Compound, Case, Method, Result
Cr (single atom) / free-standing pristine 1L 1H-MoSe2, as adsorbed, r2SCAN+rVV10, QTAIM charge of Cr 0.59 e; Hirshfeld magnetic moment of Cr 4.77 μB; total magnetization 6 μB; minimum Cr–Se distance 2.56 Å
single Cr atom on free-standing graphene with an O-doped divacancy (4 rim C atoms replaced by O), as adsorbed, r2SCAN+rVV10, QTAIM charge of Cr 0.88 e; minimum Cr–O distance 2.13 Å
Cr/1H-MoS2 free-standing monolayer with two adjacent top-face S monovacancies (one Cr atom), "relaxed adsorption geometry, approach from above", r2SCAN+rVV10, QTAIM charge of Cr 0.73 e; Hirshfeld magnetic moment of Cr 4.04 μB; total magnetization 4 μB; minimum Cr–S distance 2.56 Å; minimum Cr–Mo distance 2.61 Å